Sc(TeO3)F (Pnna), interstitial O, in the growth that favours it most / r²SCAN with HSE06 band edges (remark: further charges may be stable) / formation energy with Fermi level at valence band top (charge 0) 1.72 eV / formation energy with Fermi level at valence band top (charge -1) 4.08 eV / formation energy with Fermi level at valence band top (charge -2) 5.90 eV
K$_3$P$_6$N$_{11}$ (P4$_1$32), substitutional O impurity at the N site, 12d site (0.12, 0.2, 0.45), in equilibrium with the host's decomposition products / r²SCAN with HSE06 band edges / formation energy with Fermi level at valence band top (charge +1) -1.22 eV / formation energy with Fermi level at valence band top (charge 0) 2.84 eV / formation energy with Fermi level at valence band top (charge -1) 5.95 eV
rhombohedral dysprosium oxyfluoride, substitutional Mg impurity at the Dy site, under the most favorable growth conditions for the defect / r²SCAN with HSE06 band edges (remark: further charges may be stable) / formation energy with Fermi level at valence band top (charge 0) 2.17 eV / formation energy with Fermi level at valence band top (charge -1) 3.79 eV
Y$_3$O$_4$Br (Cmcm), O monovacancy, 4c position, (x, y, z) = (0, 0.57, 0.25), growth chemical potentials minimizing the defect's E$_{form}$ / r²SCAN with HSE06 band edges / formation energy with Fermi level at valence band top (charge +2) -6.66 eV / formation energy with Fermi level at valence band top (charge +1) -3.76 eV / formation energy with Fermi level at valence band top (charge 0) 0.50 eV / formation energy with Fermi level at valence band top (charge -1) 6.22 eV / formation energy with Fermi level at valence band top (charge -2) 12.15 eV
gallium phosphide, Ga monovacancy, under the most favorable growth conditions for the defect / r²SCAN with HSE06 band edges (remark: further charges may be stable) / formation energy with Fermi level at valence band top (charge -3) 6.49 eV
RbBSe$_3$ (P2$_1$/c), Rb monovacancy, under the most favorable growth conditions for the defect / r²SCAN+rVV10 with HSE06 band edges (remark: further charges may be stable) / formation energy with Fermi level at valence band top (charge 0) 0.84 eV / formation energy with Fermi level at valence band top (charge -1) 1.39 eV
Y$_4$Hf$_3$O$_{12}$ (P$\bar{1}$), substitutional F impurity at the O site, most favourable growth environment for this defect, position 2i, (x, y, z) = (0.48, 0.12, 0.41) / r²SCAN with HSE06 band edges (remark: further charges may be stable) / formation energy with Fermi level at valence band top (charge +1) -4.01 eV
Y3ScO6 (Ia-3), interstitial Sc, in the growth that favours it most / r²SCAN with HSE06 band edges / formation energy with Fermi level at valence band top (charge -3) 18.60 eV
gallium vanadate (Cmcm), vanadium monovacancy, under the most favorable growth conditions for the defect / r²SCAN with HSE06 band edges (remark: further charges may be stable) / formation energy with Fermi level at valence band top (charge +3) 3.08 eV / formation energy with Fermi level at valence band top (charge +2) 2.52 eV / formation energy with Fermi level at valence band top (charge +1) 3.72 eV / formation energy with Fermi level at valence band top (charge 0) 6.29 eV / formation energy with Fermi level at valence band top (charge -1) 8.84 eV / formation energy with Fermi level at valence band top (charge -2) 11.84 eV
BaZn$_2$Si$_2$O$_7$ (Cmcm), Si monovacancy, under the most favorable growth conditions for the defect / r²SCAN with HSE06 band edges / formation energy with Fermi level at valence band top (charge +2) 2.55 eV / formation energy with Fermi level at valence band top (charge +1) 3.42 eV / formation energy with Fermi level at valence band top (charge 0) 5.26 eV / formation energy with Fermi level at valence band top (charge -1) 7.89 eV / formation energy with Fermi level at valence band top (charge -2) 10.75 eV / formation energy with Fermi level at valence band top (charge -3) 14.86 eV
Sr$_3$CaHf$_4$O$_{12}$ (Pm), substitutional La impurity at the Ca site, under the most favorable growth conditions for the defect / r²SCAN with HSE06 band edges (remark: further charges may be stable) / formation energy with Fermi level at valence band top (charge +1) -4.94 eV
Sr$_2$LaGaO$_5$ (Fmmm), Sr monovacancy, Wyckoff position 8f (0.25, 0.25, 0.25), at the chemical potential limit most favorable to the defect / r²SCAN with HSE06 band edges (remark: further charges may be stable) / formation energy with Fermi level at valence band top (charge +2) 3.41 eV / formation energy with Fermi level at valence band top (charge 0) 3.67 eV / formation energy with Fermi level at valence band top (charge -1) 3.69 eV / formation energy with Fermi level at valence band top (charge -2) 4.60 eV
La$_3$SbS$_6$ (Cmc2$_1$), substitutional F impurity at the S site, Wyckoff position 8b at (0.16, 0.02, 0.29), most favourable chemical potential limit for the defect / r²SCAN+rVV10 with HSE06 band edges (remark: further charges may be stable) / formation energy with Fermi level at valence band top (charge +1) 0.19 eV
CdZnTe$_2$ (P3m1), Zn monovacancy, under the most favorable growth conditions for the defect / r²SCAN+rVV10 with HSE06 band edges / formation energy with Fermi level at valence band top (charge +3) 2.39 eV / formation energy with Fermi level at valence band top (charge +2) 1.95 eV / formation energy with Fermi level at valence band top (charge +1) 2.60 eV / formation energy with Fermi level at valence band top (charge 0) 1.76 eV / formation energy with Fermi level at valence band top (charge -1) 1.93 eV / formation energy with Fermi level at valence band top (charge -2) 2.23 eV
Cu$_2$CdGeTe$_2$S$_2$ (C2), Ge monovacancy, under the most favorable growth conditions for the defect / r²SCAN with HSE06 band edges / formation energy with Fermi level at valence band top (charge +2) 1.65 eV / formation energy with Fermi level at valence band top (charge +1) 2.07 eV / formation energy with Fermi level at valence band top (charge -1) 3.14 eV / formation energy with Fermi level at valence band top (charge -2) 3.66 eV / formation energy with Fermi level at valence band top (charge -3) 4.94 eV / formation energy with Fermi level at valence band top (charge -4) 6.49 eV
MgAs$_2$ (I4$_1$22), substitutional Te impurity at the As site, under the most favorable growth conditions for the defect / r²SCAN with HSE06 band edges / formation energy with Fermi level at valence band top (charge +1) 0.25 eV / formation energy with Fermi level at valence band top (charge 0) 1.61 eV / formation energy with Fermi level at valence band top (charge -1) 3.11 eV / formation energy with Fermi level at valence band top (charge -2) 5.14 eV / formation energy with Fermi level at valence band top (charge -3) 6.89 eV
alpha-silicon nitride, Si monovacancy, 6c position, (x, y, z) = (0.08, 0.51, 0), growth chemical potentials minimizing the defect's E$_{form}$ / r²SCAN with HSE06 band edges (remark: further charges may be stable) / formation energy with Fermi level at valence band top (charge +4) 6.22 eV / formation energy with Fermi level at valence band top (charge +3) 6.03 eV / formation energy with Fermi level at valence band top (charge +2) 6.74 eV / formation energy with Fermi level at valence band top (charge +1) 8.17 eV / formation energy with Fermi level at valence band top (charge 0) 9.10 eV / formation energy with Fermi level at valence band top (charge -1) 10.61 eV
AgAl$_3$As$_2$Se$_2$ (P$\bar{4}$m2), As monovacancy, under the most favorable growth conditions for the defect / r²SCAN with HSE06 band edges (remark: further charges may be stable) / formation energy with Fermi level at valence band top (charge +1) 3.27 eV / formation energy with Fermi level at valence band top (charge 0) 4.60 eV / formation energy with Fermi level at valence band top (charge -1) 5.50 eV / formation energy with Fermi level at valence band top (charge -2) 7.60 eV / formation energy with Fermi level at valence band top (charge -3) 9.51 eV
In6S7 (P21/m), In vacancy, site 2e at 0.47 0.25 0.78, in the growth that favours it most / r²SCAN with HSE06 band edges / formation energy with Fermi level at valence band top (charge +3) -0.45 eV / formation energy with Fermi level at valence band top (charge +2) -0.13 eV / formation energy with Fermi level at valence band top (charge +1) -0.18 eV / formation energy with Fermi level at valence band top (charge -1) 0.18 eV
Mg$_2$Ge$_3$O$_8$ (C2/m), native Mg interstitial, under the most favorable growth conditions for the defect / r²SCAN with HSE06 band edges (remark: further charges may be stable) / formation energy with Fermi level at valence band top (charge +2) -3.77 eV
aluminum antimonide, native Al interstitial, under the most favorable growth conditions for the defect / r²SCAN+rVV10 with HSE06 band edges / formation energy with Fermi level at valence band top (charge +3) 2.24 eV / formation energy with Fermi level at valence band top (charge +1) 1.29 eV / formation energy with Fermi level at valence band top (charge 0) 2.89 eV / formation energy with Fermi level at valence band top (charge -1) 4.77 eV
MgSn$_2$O$_5$ (Cmcm), H interstitial, under the most favorable growth conditions for the defect / r²SCAN with HSE06 band edges / formation energy with Fermi level at valence band top (charge +1) -2.32 eV / formation energy with Fermi level at valence band top (charge 0) 1.23 eV
Cd2SnGeP4 (I-4), Sn on Ge's site, in the growth that favours it most / r²SCAN with HSE06 band edges / formation energy with Fermi level at valence band top (charge +2) 0.94 eV / formation energy with Fermi level at valence band top (charge 0) 0.07 eV
double perovskite tricalcium tungstate, native Ca interstitial, under the most favorable growth conditions for the defect / r²SCAN with HSE06 band edges (remark: further charges may be stable) / formation energy with Fermi level at valence band top (charge +2) -3.53 eV / formation energy with Fermi level at valence band top (charge +1) 0.17 eV